| formula | space group | case | theory | hole effective mass (harmonic mean over directions) [m0] | strain energy Es [meV atom⁻¹] | mean in-plane stress (negative in compression) [GPa] | lab value |
|---|---|---|---|---|---|---|---|
| InSc₃O₆ | Cm | (010) biaxial strain, ε = +1.2% | DFT (PBE) | 2.957 | 2.941 | 3.385 | - |
| 4H-SiC | - | (0001) biaxial strain, ε = -1.2% | DFT (PBEsol) | 0.729 | 5.216 | -7.150 | unstrained SiC (4H, P63mc): hole mass = 1 m_e (density-of-states) |